Formula	Symmetry	Functional	4d-projected electron count per Y site in the occupied bands	VBM-referenced center of mass of the occupied Y 4d partial DOS [eV]	3d-projected electron count per Cu site in the occupied bands	VBM-referenced center of mass of the occupied Cu 3d partial DOS [eV]	5d-projected electron count per W site in the occupied bands	VBM-referenced center of mass of the occupied W 5d partial DOS [eV]
YCuW2O8	P2/c	r²SCAN	1.1	-5.73	9.7	-0.79	3.1	-6.64